| Compound | Space group | Method | Electron-phonon coupling constant λ (r2SCAN) |
|---|---|---|---|
| Lu-Ru-Zn compound Lu₂RuZn | P4/mmm | linear response in r2SCAN | 0.39 |
| BaPtAs (barium platinum arsenide) | P6̄m2 | linear response in r2SCAN | 0.87 |